Within HSE06, the point defect Sb(Ti) in D022 TiAl3 [I4/mmm] (with 11.1% antimony) is found to have a density of electronic states g(E) within roughly 0.4 eV on either side of the Fermi level of 0.296 states/eV per atom.

The (001) surface plane of VNiGe [P2_1/m] (d_slab = 13.4 Å) was studied in r2SCAN+rVV10, where its surface formation energy equals 2.91 J/m².